DFT results

We ran rMS-RPBEl on the (10-10) face of hexagonal magnesium ruthenium arsenide (MgRuAs) (space group P-62m, No. 189) (5.8 Å thin film) and found that its vacuum work function is 4.03 eV.
We ran MVS on the (100) surface of Sn2HgS3 (space group I4/mmm) (5.9 Å film) and found that its vacuum work function is 4.47 eV.